Calculated properties

[r²SCAN+U] triclinic Fe₃VSb₂P₆O₂₄ in P1: 300 K effective density of valence-band states NV = 1e+21 cm^-3, separation of the two highest valence bands in the VBM spin channel = 0.05 eV, magnitude of the VBM offset between spin channels = 1.52 eV
[r2SCAN meta-GGA] tetragonal CdRa₂Ge₂O₇ in P4̄2₁m: mean Bader basin volume V_Bader of Ra = 29.2 Å^3, mean Bader basin volume V_Bader of Cd = 18.4 Å^3, mean Bader basin volume V_Bader of Ge = 8.6 Å^3, mean Bader basin volume V_Bader of O = 17.3 Å^3
[r2SCAN meta-GGA] monoclinic GaMoTi₃ in C2/m: mean Bader basin volume V_Bader of Ti = 12.5 Å^3, mean Bader basin volume V_Bader of Mo = 22.1 Å^3, mean Bader basin volume V_Bader of Ga = 20.8 Å^3
[r2SCAN meta-GGA] monoclinic Al₂Pd₈Te in C2/m: average interband contribution to Im(ε) in the 800–2500 nm range = 33